First-principles data

1. SnCdGe2O7 (No. 74), neutral tin-on-cadmium antisite defect, 44-atom cell, from the pure elements: AM05 (remark: doubtful: it includes the strain energy of another functional's geometry) formation enthalpy 1.1 eV
2. GaZnBa (No. 194): HSE DOS near EF (about ±0.4 eV) 0.723 states/eV per atom
3. Sr2Rh4CuSb3 (P-4m2), neutral Rh vacancy (site 3 of 3), 30-atom cell: r²SCAN DOS near EF (about ±0.4 eV) 0.602 states/eV per atom
4. GaInZrSc (110) (No. 99), 8.7 Å film: GGA-PBEsol E_surf 1.3 J m-2